r2SCAN+rVV10 gives a slab model of the orthorhombic Pca21 HfO2 (111) surface (free-standing, 6 cation layers) (polar axis c, with 1 × (OH⁻ added on the positive face and H⁺ added on the negative face), doped with 1 Al for Hf and 1 interstitial H per 45 Å² cell, dopants in the outermost cation layer at the polarization's positive face) (remark: not checked against measurements) an Al dopant formation energy with α-Al2O3 and H2O as sources and monoclinic HfO2 as sink of -0.410 eV per Al.